DFT (r2SCAN) predicts that an In atom (bonded to 6 O; 3.89 Å from the defect) at an O vacancy (charge 0; the missing O was bonded to 2 In, 1 Ga and 1 Zn; nearest metals Zn at 1.7 Å, Ga at 1.7 Å, In at 2.4 Å, In at 2.4 Å and Ga at 3.3 Å) in amorphous In-Ga-Zn oxide (In:Ga:Zn = 4:1:1) (remark: such values missed their lab check, which had only other elements; a learned potential made the glass) has a ¹¹⁵In nuclear quadrupole coupling constant (C_Q) of -176 MHz and a quadrupolar asymmetry parameter η_Q of 0.85. HSE06 on r2SCAN geometries gives an In atom (bonded to 6 O; 3.69 Å from the defect) at interstitial H (charge -1; as H on metal; nearest metals Ga at 1.6 Å, Zn at 2.2 Å, Zn at 2.6 Å, Ga at 3.1 Å and Ga at 3.2 Å) in amorphous In-Ga-Zn oxide (In:Ga:Zn = 1:2:1) (remark: such values missed their lab check, which had only other elements; a learned potential made the glass; usually not the lowest form at this charge; includes a lasting rearrangement of the glass) a ¹¹⁵In nuclear quadrupole coupling constant (C_Q) of -109 MHz. HSE06 on r2SCAN geometries gives an In atom (bonded to 6 O at 2.10 to 2.31 Å) in a-In-Zn-O (cation ratio In:Zn = 2:1) (pristine structure from quench run 5) (remark: such values missed their lab check, which had only other elements; a learned potential made the glass) a ¹¹⁵In nuclear quadrupole coupling constant (C_Q) of 151 MHz. HSE06 on r2SCAN geometries predicts that an In atom (bonded to 5 O; 2.88 Å from the defect) at an O vacancy holding two H (charge +2; as one H on metal and a hydroxyl; the missing O was bonded to 1 In and 2 Zn; nearest metals Zn at 1.9 Å, Zn at 2.0 Å, In at 2.2 Å, Zn at 2.7 Å and Zn at 3.1 Å) in non-crystalline In–Ga–Zn oxide with [In]:[Ga]:[Zn] = 5:1:6 (remark: such values missed their lab check, which had only other elements; a learned potential made the glass) has a ¹¹⁵In nuclear quadrupole coupling constant (C_Q) of 301 MHz. LAK on r2SCAN geometries gives an In atom (bonded to 5 O and 1 H; to 6 O without the defect; 2.28 Å from the defect) at interstitial H (charge -1; as H on metal; nearest metals Zn at 1.8 Å, In at 1.9 Å, In at 2.3 Å, Zn at 2.8 Å and Zn at 3.2 Å) in a-In-Zn-O (cation ratio In:Zn = 1:2) (remark: such values missed their lab check, which had only other elements; a learned potential made the glass; usually not the lowest form at this charge; includes a lasting rearrangement of the glass) a ¹¹⁵In nuclear quadrupole coupling constant (C_Q) of 309 MHz. LAK on r2SCAN geometries predicts that an In atom (neighbours O at 2.13, 2.13, 2.14, 2.16, 2.17 and 2.35 Å; nearest metal Ga at 2.98 Å; 2.5 Å from the defect) at interstitial H (charge +1; as a hydroxyl; nearest metals In at 2.5 Å, In at 2.5 Å, In at 2.6 Å, In at 3.1 Å and Ga at 3.3 Å) in non-crystalline In–Ga–Zn oxide with [In]:[Ga]:[Zn] = 3:2:1 (remark: such values missed their lab check, which had only other elements; a learned potential made the glass) has a ¹¹⁵In nuclear quadrupole coupling constant (C_Q) of 180 MHz and a quadrupolar asymmetry parameter η_Q of 0.24. DFT (r2SCAN) gives an In atom (neighbours O at 2.12, 2.15, 2.20 and 2.23 Å; H at 1.85 Å; nearest metal In at 3.30 Å; 1.85 Å from the defect) at an O vacancy holding one H (charge +1; as H on metal; the missing O was bonded to 2 In and 2 Ga; nearest metals Ga at 2.1 Å, In at 2.2 Å, Ga at 2.4 Å, In at 2.9 Å and In at 3.4 Å) in a-In-Ga-O (cation ratio In:Ga = 1:1) (remark: such values missed their lab check, which had only other elements; a learned potential made the glass; the structure isn't a minimum in HSE06) a ¹¹⁵In nuclear quadrupole coupling constant (C_Q) of 211 MHz and a quadrupolar asymmetry parameter η_Q of 0.49. HSE06 on r2SCAN geometries gives an In atom (bonded to 6 O; to 5 O without the defect; 2.61 Å from the defect) at interstitial H (charge -1; as a hydroxyl; nearest metals Ga at 2.3 Å, Zn at 2.5 Å, In at 2.6 Å, Ga at 3.1 Å and In at 3.1 Å) in non-crystalline In–Ga–Zn oxide with [In]:[Ga]:[Zn] = 2:3:1 (remark: such values missed their lab check, which had only other elements; a learned potential made the glass; metals trap two of the electrons, and in HSE06 such forms are almost never as stable as charge +1; includes a lasting rearrangement of the glass) a ¹¹⁵In nuclear quadrupole coupling constant (C_Q) of -330 MHz.